rev-vdW-DF2 gives CH3OH* → CH2OH* + H* on Rh(111) precovered with 6.0 Cl/nm² (A = 1.01 nm²) (remark: not checked against measurements) a ΔrE for separately adsorbed species of 0.17 eV.

r2SCAN+rVV10 gives the reaction [C4H9S]* + InMe3 → Me* + [C4H9S]InMe2 (InMe3 = trimethylindium) at a full inhibitor layer of butanethiol (bound by BuSH → C4H9S* + ½ H2; 5.9 per nm²) on bare Mo(110) surface (supercell area of 1.54 nm²) (remark: not checked against measurements; other bonds change too) a final-state energy with products adsorbed, relative to reactants at infinite separation of 1.26 eV and a reaction energy to the fully separated products, referenced to the separated reactants of 2.20 eV.